Calculated properties

Au4K4SeS3 (#6) was studied in r2SCAN+SOC, where its energy of mixing from KAuS and KAuSe in the Pnma structure equals 1.302 meV/atom. Within WC, Au4K4Se3S (#6) (remark: doubtful: it includes the strain energy of another functional's geometry) is found to have an energy of mixing from KAuS and KAuSe in the Pnma structure of 1.005 meV/atom.